First-principles data

| Crystal | Symmetry | System | Functional | Remark | Result | measured |
|---|---|---|---|---|---|---|
| AuCu3Sn4 | P-3m1 | - | DFT (r2SCAN) | - | atomic volume 20 Å^3/atom | - |
| rubidium hexachlorotellurate | Fm-3m, No. 225 | - | DFT-PBE | - | average high-frequency dielectric constant 3.713; long-wavelength index of refraction (isotropic average) 1.927; linear birefringence (e-ray index minus o-ray index) 0.000 | refractive index = 1.867 (K2PtCl6 type, at 589 nm) |
| ordered In0.5Ga0.5AlO3 | Cm, No. 8 | - | SevenNet-l3i5 (machine-learned potential) | - | atomic volume 11 Å^3/atom | - |
| Ag2NiSn | Pmn21 | (100) surface, 4.6 Å film | DFT-PBEsol | - | surface energy per unit area 0.9 J/m² | - |
| InGaAu2S6 | P1 | - | DFT-PBEsol | doubtful | harmonic mean of the directional hole effective masses 1.018 mₑ | - |
| GeSn2N4 | Pm, No. 6 | C(N) (site 8 of 8), substituted fraction x = 1/16 | PET-OMat-S (machine-learned potential) | - | substitution energy E_sub 2.7 eV | - |
| ordered AlSe0.5S0.5 | P-6m2, No. 187 | neutral S(i), relative to the pure elements, supercell of 72 atoms | PBE+D3(BJ) | - | energy of formation -1.2 eV | - |
| cobalt chromite | I4_1/amd, No. 141 | Sb(Co), substituted fraction x = 1/4 | DFT-PBEsol | - | substitution energy E_sub 1.7 eV | - |
| Pb3Se2Te | C2/c, No. 15 | - | AM05 | doubtful: it includes the strain energy of another functional's geometry | E_f -0.5 eV/atom | - |
| Al5GaN6 | P31m | (10-10) surface, 14.1 Å film | PBE+D3 | doubtful: it includes the strain energy of another functional's geometry | surface energy per unit area 2.6 J/m² | - |
| GeSi2 | P-3m1, No. 164 | neutral Ge(i), -1.2% biaxial strain in the (0001) plane (cubic {111}), 54-atom supercell | DFT-PBEsol | - | maximum host-atom displacement 0.152 Å | - |
| YScInN3 | I4mm, No. 107 | - | DFT (LDA) | doubtful: it includes the strain energy of another functional's geometry | E_f -1.5 eV/atom | - |
| Si3Ge2C | Pm, No. 6 | - | DFT (r2SCAN) | doubtful: it includes the strain energy of another functional's geometry | mixing enthalpy with respect to Pm SiGe and Pm SiC 145.8 meV/atom | - |
| Ta5NbFe7 | R3m, No. 160 | - | DFT-PBE | - | magnetic moment 0.7 μB per atom | - |
| 1T-tantalum(IV) sulfide | - | Cl(S), substituted fraction x = 1/18 | optB88-vdW | - | density of states within about 0.4 eV of the Fermi energy 0.342 states/eV per atom | - |
| ordered Mg2Hf0.5Ti0.5O4 | P222_1, No. 17 | neutral V(Mg) (site 2 of 3), simulation box of 28 atoms | DFT-PBEsol | doubtful: the cell isn't fully relaxed | net spin magnetization integrated over the cell 2 μ_B; maximum atom-resolved spin moment 0.325 μ_B | - |
| ordered Ca0.75Sr0.25 | Pm-3m, No. 221 | neutral V(Sr), simulation box of 32 atoms | DFT (r2SCAN) | - | density of states within about 0.4 eV of the Fermi energy 1.156 states/eV per atom | - |
| TiSnSe4 | C2/m, No. 12 | 2D slab, 3 layers thick | PBE+D3(BJ) | - | electron work function 5.7 eV | - |
| Cu4MnCdSn2S8 | Amm2, No. 38 | - | r2SCAN+rVV10 | - | magnetic moment 0.3 μB per atom | - |
| CoCuAl2 | P4/mmm, No. 123 | neutral Al(Cu), simulation box of 32 atoms | DFT (LDA) | doubtful: the run may have ended in a false, metastable or unconverged electronic or spin state | spin polarization near E_F -0.71 %; net spin magnetization integrated over the cell 0.511 μ_B; maximum atom-resolved spin moment 0.074 μ_B | - |
| tantalum digermanide | P6_222, No. 180 | (0001)-oriented surface, 9.1 Å thick film | DFT-PBE | - | density of states within about 0.2 eV of the Fermi energy 0.642 states/eV per atom | - |
| ordered CdSe0.5Te0.5 | P3m1, No. 156 | (11-20)-oriented surface, 9.1 Å thick film | DFT-PBEsol | - | CBM depth below vacuum 4.2 eV | - |
| Pb2SeSO6 | Pm | - | SevenNet-l3i5 (machine-learned potential) | - | E_f -1.2 eV/atom | - |
| CaSiGe | R3m, No. 160 | (11-20)-oriented surface, 9.7 Å thick film | r2SCAN+D3(BJ) | - | CBM depth below vacuum 3.1 eV | - |